Computed values

Crystal	Symmetry	System	Functional	Lowest optical phonon at the zone centre (negative if imaginary) [cm⁻¹]
Pt5Ru	Cmmm	-	HSE06 hybrid DFT	95.48
Ag3Sc2	I4/mmm	under an applied pressure of 2.5 GPa	HSE06 hybrid DFT	96.45